Simulation summary

Nb6PtAl (Pm-3); DFT (r2SCAN); photon-energy span of the hyperbolic band: 0.00 eV; C*: 2; lightness L*: 84; redness (a*): 1; CIE b*: 1; lowest principal plasma energy: 3.22 eV
ThPd2 (I4/mmm); r2SCAN+rVV10, from the Fermi surface; mean free-carrier plasma frequency ωpl: 4.66 eV
RbCl3 (P6_3/mmc); r2SCAN, of the electrons alone, at long wavelengths; double refraction: 1.226; real part of the refractive index: 2.057
cubic double perovskite Sr2AlNbO6; r2SCAN+rVV10; electron density-of-states effective mass: 3.41 m_0; m*e along the lightest axis: 1.14 m_0; m*e along the heaviest axis: 1.14 m_0; energy of the next band above the CBM at the same k-point, relative to the CBM: 0.00 eV; hole DOS mass: 5.04 m_0; hole effective mass in the lightest direction: 1.76 m_0